DFT results

crystal	case	method	shortest O–Rh bond length between adsorbate and surface [Å]	r(C–C) within the adsorbate [Å]	C–O bond length in the adsorbate [Å]
CH$_{3}$CH(CH$_{3}$)OH on Cl-precovered Rh(111) (6.0 Cl/nm²)	1.01 nm² surface supercell	rev-vdW-DF2	2.19	1.52	1.47